Calculated properties

| compound | space group | case | method | remark | result | experiment |
|---|---|---|---|---|---|---|
| orthorhombic GaAl₃BAs₅ | Imm2, orthorhombic | - | HSE12s | - | calculated band gap 1.43 eV | - |
| tetragonal CaY₂Cu | P4/mmm, tetragonal | - | r2SCAN meta-GGA | - | near-Fermi-level density of states (DOS, window half-width ≈ 0.4 eV) 1.032 states/eV per atom | - |
| orthorhombic Ti₅Co₆Zn | Immm, orthorhombic | - | DFT (PBEsol) | - | lowest optical phonon frequency at Γ (imaginary shown as negative) 110.6 cm⁻¹ | - |
| Pt3TeS2Se3 | P3m1 | neutral Se vacancy (site 3 of 3), 36-atom cell | r2SCAN+D3(BJ) | - | near-Fermi-level density of states (DOS, window half-width ≈ 0.4 eV) 0.267 states/eV per atom | - |
| trigonal Y₃Ag₂Al | P3̄m1, trigonal | neutral Al on the Y site (Al_Y) (next to 5 Ag, 3 Al and 6 Y), 36-atom supercell, referenced to the pure elements | DFT (PBEsol) | - | formation energy E_f 0.63 eV | - |
| TaAsO5 | - | (100) film, about 10 Å thick (on the ordered crystal's own axes), with Se for the outermost O | DFT (PBEsol) | - | E_vac − E_VBM 5.47 eV | - |
| MgScAu2 | Fm-3m | (110) surface, 9.3 Å film | PET-OMat-S (machine-learned potential) | - | γ_surf 1.01 J/m² | - |
| rhombohedral PdNi₃GeSi₃ | R3, rhombohedral | neutral Pd on the Ni site (Pd_Ni), supercell of 32 atoms | WC | doubtful: the average over energy may be far from the value at the Fermi level itself, and can even change the other way | near-Fermi-level density of states (DOS, window half-width ≈ 0.4 eV) 0.394 states/eV per atom | - |
| triclinic ZrSe₂I₂ | P1̄, triclinic | - | vdW-DF | - | hole conductivity effective mass (directional harmonic mean) 1.198 m_e | - |
| LaIrGa3 | Fmm2 | - | rMS-RPBEl | - | near-Fermi-level density of states (DOS, window half-width ≈ 0.4 eV) 0.555 states/eV per atom | - |
| tetragonal WRhPt | I4mm, tetragonal | - | r2SCAN meta-GGA | - | E_form -0.24 eV per atom | - |
| InGeTe2 | R-3m | (11-20) surface, 4.3 Å film | DFT-LDA | - | near-Fermi-level density of states (DOS, window half-width ≈ 0.2 eV) 0.326 states/eV per atom | - |
| tetragonal ordered Co₅Mo₀.₅W₀.₅Si₄ | I4/mmm, tetragonal | - | MACE-MPA-0 (machine-learned potential) | - | B0 257 GPa | - |
| rhombohedral CsIF₆ | R3̄, rhombohedral | (112̄0) face, 4.1 Å slab | r2SCAN+SOC | - | E_vac − E_VBM 7.47 eV | - |
| tetragonal La₂ZnIn | P4/mmm, tetragonal | (110) face, 10.6 Å slab | rev-vdW-DF2 | doubtful: the cells may differ in a second way, such as a distortion that only some of them made, so their differences needn't come from the stated change | vacuum work function 3.11 eV | - |
| rhombohedral Rh | R3̄m, rhombohedral | (0001) face, 6.5 Å slab | r2SCAN+SOC | - | calculated band gap 0.00 eV | bulk Rh (Fm-3m): band gap = 0 eV (a metal, no gap) |
| SrUO4 | R-3m | (11-20) surface, 5.8 Å film | HISS | - | calculated band gap 4.08 eV | - |
| monoclinic ordered W₀.₅Mo₀.₅STe | Pm, monoclinic | 2D sheet, layer number N = 1 | HSE06+D3(BJ) | - | calculated lowest direct bandgap 1.929 eV | - |
| monoclinic BaBiO3 | C2/m | C substituting for O (3-fold site), 16.7% C | SCAN | - | near-Fermi-level density of states (DOS, window half-width ≈ 0.4 eV) 0.359 states/eV per atom | - |
| VOF | Pnma | (001) surface, 10.3 Å film | r2SCAN meta-GGA | - | maximum site-projected spin moment 1.711 Bohr magnetons | - |
| monoclinic Y₂Sc₄InN₇ | C2/m, monoclinic | neutral Sc vacancy defect (v_Sc) (site 1 of 2), 42-atom supercell, referenced to the pure elements | DFT-LDA | doubtful: it includes the strain energy of another functional's geometry | formation energy E_f 9.89 eV | - |
| Heusler PrAu₂In | - | (110) face, 5.0 Å slab | DFT-LDA | - | vacuum work function 3.55 eV | - |
| CuAl5 | P4/mmm | (101) surface, 8.2 Å film | r2SCAN meta-GGA | - | γ_surf 1.12 J/m² | - |
| L21 VNi₂Ga | - | Ti-for-vanadium substitution (Ti_V), site fraction 1/8 | r2SCAN meta-GGA | - | ΔE_sub -1.02 eV | - |
| RbKGe2H6 | Pm | - | DFT (PBEsol) | - | hole conductivity effective mass (directional harmonic mean) 1.255 m_e; Hill shear modulus 7.62 GPa; VRH-averaged elastic modulus E 19.09 GPa; highest zone-center phonon frequency of the computed cell 1722 cm⁻¹; mixing energy relative to KGeH₃ and RbGeH₃ in the P21/m structure 1.909 meV/atom; VRH Poisson's ratio 0.252 | - |
| hexagonal Zr₃Ti₃CoS₂ | P6̄2m, hexagonal | - | HSE06 hybrid DFT | - | near-Fermi-level density of states (DOS, window half-width ≈ 0.4 eV) 0.479 states/eV per atom; Hill shear modulus 90.82 GPa; VRH-averaged elastic modulus E 227.7 GPa; C11 253.7 GPa; C12 84.67 GPa; C13 112.7 GPa | - |
| cubic PtN₂ | Pa3̄, cubic | Ni-for-Pt substitution (Ni_Pt), site fraction 1/16 | r2SCAN meta-GGA | - | ΔE_sub -0.01 eV | - |
| tetragonal ordered CaMg₀.₅Zn₀.₅Bi₂ | I4̄m2, tetragonal | neutral interstitial O atom (Oᵢ), supercell of 32 atoms | HSE06 hybrid DFT | - | near-Fermi-level density of states (DOS, window half-width ≈ 0.4 eV) 0.134 states/eV per atom | - |
| hexagonal CaVB₄ | P6/mmm, hexagonal | - | DFT (PBEsol) | - | near-Fermi-level density of states (DOS, window half-width ≈ 0.4 eV) 0.337 states/eV per atom | - |
| cubic TiPd₂In | Fm3̄m, cubic | - | r2SCAN+rVV10+SOC | - | near-Fermi-level density of states (DOS, window half-width ≈ 0.2 eV) 0.795 states/eV per atom; Fermi velocity averaged over the Fermi surface 3.173 10⁵ m/s | - |
| rhombohedral ScNi₂AsO₆ | R3, rhombohedral | - | DFT (PBEsol) | - | maximum site-projected spin moment 1.415 Bohr magnetons | - |
| monoclinic Ag₂GaS₃ | Cc, monoclinic | - | DFT-LDA | doubtful: it includes the strain energy of another functional's geometry | E_form -0.38 eV per atom | - |